Calculated properties

Q: What does a mean-field microkinetic model on rev-vdW-DF2 (worse than guessing on published processes) give for thermal ALD of Co on Co(0001) from CoCp(CO)2, then (CH3)2NNH2 (doses: 10 Pa for 2 s then 100 Pa for 10 s, with 5 s purges) (remark: this model missed its lab check; may miss an oxide, with no Hubbard U; the model has no sink for the precursor's carbon, so any that stays limits growth; saturation is unsure, as dense layers rebuild the surface; no growth of Co, with solid C favoured; that may be false, as this functional puts deposition too far uphill)?
A: The net per-cycle Co growth at 100 °C is 0.00 atoms/nm², the net per-cycle Co growth at 200 °C is 0.00 atoms/nm², the net per-cycle Co growth at 300 °C is 0.00 atoms/nm² and the net per-cycle Co growth at 400 °C is 0.00 atoms/nm².